Computed values

According to r2SCAN+rVV10, an adatom of Na on free-standing monolayer h-BN (remark: such values missed their lab check) has a donor level (1+/0) above E$_v$ of 2.30 eV and a vacuum-referenced (+1/0) charge transition level of -3.74 eV.
According to HISS, a carbon–silicon divacancy (v$_\text{C}$–v$_\text{Si}$) in 4H-SiC (hk pair with h on the Si sublattice and k on the C sublattice, net magnetic moment 1 μB when the charge is +1 and 2 μB when it is 0) (remark: the spin is unsure; may be a broken-symmetry spin state; this method missed its lab check) has a donor level (1+/0) above E$_v$ of 1.54 eV and a donor ionization energy (1+/0) of 2.14 eV.
According to DD-RSH-CAM, a Mo substitutional on Zr in polar orthorhombic ZrO$_2$ (remark: less sure for a partly filled d or f shell) has an acceptor ionization energy (0/1-) of 4.22 eV, an acceptor level (0/1-) below E$_c$ of 2.24 eV, a double acceptor level (1-/2-) above E$_v$ of 5.86 eV and a double acceptor level (1-/2-) below E$_c$ of 0.61 eV.
At the HSE06 hybrid DFT level, a missing Hf atom in HfO$_2$ (Pca2$_1$, orthorhombic) (lowest-energy configuration for each charge state) (remark: a doubtful state; not checked against measurements) shows a transition level (2-/4-) above E$_v$ of 2.02 eV.
According to dielectric-dependent range-separated hybrid r2SCAN, W interstitial within a freestanding 2H-WTe$_2$ monolayer (remark: such values missed their lab check) has a donor level (1+/0) above E$_v$ of 0.54 eV, a donor ionization energy (1+/0) of 1.37 eV, a vacuum-referenced (+1/0) charge transition level of -4.67 eV, an acceptor ionization energy (0/1-) of 1.59 eV, an acceptor level (0/1-) below E$_c$ of 0.31 eV and a vacuum-referenced (0/-1) charge transition level of -3.61 eV.
According to HSEsol, a Be substitutional on Si in low quartz (SiO$_2$) (lowest-energy configuration for each charge state) (remark: not checked against measurements) has a double acceptor level (1-/2-) above E$_v$ of 3.44 eV, a pressure coefficient of the (-1/-2) charge transition level with respect to the valence band edge of -48 meV/GPa and a rate of change with pressure of E$_C$ − E$_T$ for the (-1/-2) level of 152 meV/GPa.
According to HSE06 hybrid DFT, Na on Mg's site in MgAl2O4 spinel (Fd-3m) (remark: a lower state may be missing; the host's gap may be too narrow; not checked against measurements) has an acceptor ionization energy (0/1-) of 1.01 eV and an acceptor level (0/1-) below E$_c$ of 6.17 eV.
At the r2SCAN with HSE06 band edges level, Mo at an interstitial site in anosovite-type Ta$_3$N$_5$ (remark: a lower state may be missing; less sure for a partly filled d or f shell; an unsure finite-size correction) shows a transition level (4+/2+) above E$_v$ of 1.44 eV and a transition level (4+/2+) below E$_c$ of 0.83 eV.
At the HSE06 hybrid DFT level, As_Se defect in a free-standing InSe monolayer (remark: a charge is only barely stable; such values missed their lab check) shows a donor level (1+/0) above E$_v$ of 0.00 eV, a donor ionization energy (1+/0) of 2.27 eV and a vacuum-referenced (+1/0) charge transition level of -6.43 eV.
At the r2SCAN with HSE06 band edges level, a Gd substitutional on Si in α-Si$_3$N$_4$ (substitutional on Wyckoff letter c (multiplicity 6), nitrogen coordination number 4, mean neighbour distance 1.74 Å) (remark: the host's gap may be too narrow; this method missed its lab check; 4f levels left out) shows a transition level (1+/1-) above E$_v$ of 1.81 eV and a transition level (1+/1-) below E$_c$ of 4.32 eV.
At the dielectric-dependent range-separated hybrid r2SCAN level, Sb_Ga defect in a free-standing GaSe monolayer (remark: such values missed their lab check) shows an acceptor ionization energy (0/1-) of 2.75 eV, an acceptor level (0/1-) below E$_c$ of 0.99 eV, a vacuum-referenced (0/-1) charge transition level of -4.05 eV, a double acceptor level (1-/2-) above E$_v$ of 3.49 eV, a double acceptor level (1-/2-) below E$_c$ of 0.25 eV and a vacuum-referenced (-1/-2) charge transition level of -3.31 eV.
At the HSE06 hybrid DFT level, S-substitutional Cl in freestanding ML 2H-WS$_2$ (remark: such values missed their lab check) shows a donor level (1+/0) above E$_v$ of 1.51 eV, a donor ionization energy (1+/0) of 0.86 eV, a vacuum-referenced (+1/0) charge transition level of -4.61 eV, an acceptor ionization energy (0/1-) of 2.42 eV, an acceptor level (0/1-) below E$_c$ of -0.06 eV and a vacuum-referenced (0/-1) charge transition level of -3.69 eV.